Computed values

1. Ta₃V₂Mo₃ (No. 71), (010)-oriented surface, 11.2 Å film: vdW-DF3-opt1 (remark: doubtful: it includes the strain energy of another functional's geometry) γ_surf 2.89 J m⁻²
2. Sc₄Zn₃Si (No. 166), (101̄0)-oriented surface, 6.7 Å film: GGA-PBEsol γ_surf 1.57 J m⁻²
3. Ta₂MoGa (No. 123), (110)-oriented surface, 7.0 Å film: r2SCAN+SOC γ_surf 2.22 J m⁻²
4. MgZr₂Mo (No. 123), (110)-oriented surface, 9.6 Å film: r2SCAN+SOC γ_surf 1.73 J m⁻²
5. Li6NCl3 (P-3m1), (11-20) surface, 7.2 Å film: PET-OMat-S (machine-learned potential) γ_surf 0.38 J m⁻²
6. Ca5Pt2 (C2/c), (001) surface, 11.2 Å film: r2SCAN+SOC (remark: doubtful: it includes the strain energy of another functional's geometry) γ_surf 0.80 J m⁻²
7. Ni₃Si₄ (No. 12), (010)-oriented surface, 9.0 Å film: AM05 (remark: doubtful: it includes the strain energy of another functional's geometry) γ_surf 2.04 J m⁻²
8. Pt (I4/mmm), (110) surface, 7.1 Å film: r²SCAN γ_surf 1.64 J m⁻² [experiment: Pt (Fm-3m): mean surface energy 2.28 J/m² (polycrystal)]
9. zinc diarsenide (ZnAs₂) (No. 96), (100)-oriented surface, 8.0 Å film: HISS (remark: doubtful: it includes the strain energy of another functional's geometry) γ_surf 0.88 J m⁻²
10. Ba₆Sr₈Ni (No. 148), (0001)-oriented surface, 13.9 Å film: r²SCAN γ_surf 0.32 J m⁻²
11. Pd₂AsSe (No. 14), (001)-oriented surface, 5.7 Å film: AM05 (remark: doubtful: it includes the strain energy of another functional's geometry) γ_surf 0.87 J m⁻²
12. Ga4BP4Sb (R3m), (11-20) surface, 7.6 Å film: GGA-PBEsol γ_surf 0.49 J m⁻²